Calculated properties

Sn3SiO8 in Cmmm by PBE (remark: without LO-TO splitting) → highest zone-center phonon 755 cm-1
ScLuO3 in P3m1, +1.2% biaxial strain in the (0001) plane by PBE → volume 12.1 Å³/atom
GaI3 (gallium triiodide), 2D sheet, on the lattice of InI3 by r2SCAN → ionization potential 6.73 eV
vacancy-ordered double perovskite cesium tin(IV) iodide, +1% biaxial strain in the (110) plane by HSE06@PBE → calculated band gap 0.98 eV
ordered In0.5Al0.5Bi in P3m1 by SevenNet-l3i5 (machine-learned potential) (remark: without LO-TO splitting) → highest zone-center phonon 191 cm-1
ordered ScGa0.5Al0.5O3 in R3, +3% biaxial strain in the (0001) plane by PBEsol → strain normal to the (0001) plane -2.285 %
SnZr2CGe2 in I-4m2, -1.5% biaxial strain in the (001) plane by r2SCAN → calculated band gap 0.00 eV
Ti3CN2 in C2/m, -3% biaxial strain in the (001) plane by PET-OMat-S (machine-learned potential) → volume 9.4 Å³/atom
4Hb-TaS2 in P63/mmc, on the lattice of TaSe2 by PBEsol → calculated band gap 0.00 eV
Nb3Sb in Pm-3n, +2% biaxial strain in the (111) plane, other dimensions held by r²SCAN+rVV10 → density of states within about 0.2 eV of the Fermi level 0.529 states/eV per atom
CaCoSi2O6 in C2/c, spins ferromagnetic by HSEsol → magnetic moment 0.30 μB/atom
CoNi2Cu in C2/m, +2% biaxial strain in the (001) plane by PET-OMat-S (machine-learned potential) → volume 11.2 Å³/atom